Calculated properties

We ran HSE on AlAs₄GaIn₄Sb₂ (P3m1, trigonal) (1:1 superlattice) and found that its calculated energy gap is 0.55 eV. We ran GGA-PBEsol on ordered CoNiSi$_{1.5}$Ge$_{0.5}$ (Pm, monoclinic) and found that its calculated energy gap is 0.00 eV.